First-principles data

[r2SCAN+rVV10] ordered Ga2Se0.5S2.5 (space group P1): formation energy per atom = -0.79 eV/atom
[r2SCAN+U] V2SbO6 (space group P42/mnm): formation energy per atom = -2.22 eV/atom
[r2SCAN+rVV10] SiH4 (space group P21/c): formation energy per atom = 0.00 eV/atom
[DFT-r2SCAN] Na2AlSi3O8(OH) (space group P-1): formation energy per atom = -2.75 eV/atom
[r2SCAN+U+rVV10] Mn2F5 (space group P-1): formation energy per atom = -2.84 eV/atom
[r2SCAN+U] CaMoF6 (space group P4/mnc): formation energy per atom = -3.31 eV/atom
[DFT-r2SCAN] Cs2Cd3Sn2 (space group R-3m), NM calculation: formation energy per atom = -0.16 eV/atom
[r2SCAN+rVV10] Li6Pr2BC (space group C2/m): formation energy per atom = -0.13 eV/atom
[DFT-PBE] delafossite YCuO2 (space group R-3m): formation energy per atom = -2.38 eV/atom
[DFT-r2SCAN] Zr6Ir16Si7 (space group Fm-3m): formation energy per atom = -0.90 eV/atom
[DFT-r2SCAN] La3NiSb4Te2 (space group P4/nmm): formation energy per atom = -1.23 eV/atom
[DFT-r2SCAN] SiBO3F (space group R3): formation energy per atom = -2.87 eV/atom
[DFT-r2SCAN] monoclinic GaAlO3: formation energy per atom = -2.70 eV/atom
[DFT-r2SCAN] Be3CrN4 (space group Pmn21): formation energy per atom = -0.85 eV/atom
[HSEsol] Cs2NaP7 (space group P1): formation energy per atom = -0.42 eV/atom
[r2SCAN+U] NaCrTiO4 (space group P1): formation energy per atom = -2.70 eV/atom
[DFT-PBE] Ca5Sb3 (space group P63/mcm): formation energy per atom = -1.00 eV/atom
[DFT-r2SCAN] Cs2LiBiF6 (space group Fm-3m): formation energy per atom = -2.87 eV/atom
[DFT-HSE06] K2NiF4-type Rb2MgF4: formation energy per atom = -3.21 eV/atom
[DFT-PBE] LiMoF6 (space group Fm-3m): formation energy per atom = -2.65 eV/atom
[r2SCAN+D4] PH2Cl (space group P21): formation energy per atom = -0.28 eV/atom
[DFT-r2SCAN] SrBiRuO6 (space group P-31m): formation energy per atom = -1.55 eV/atom
[DFT-r2SCAN] Zn3FeSe4 (space group P-4m2): formation energy per atom = -0.71 eV/atom
[DFT-r2SCAN] Cs4Pb3P4S15 (space group P1): formation energy per atom = -0.80 eV/atom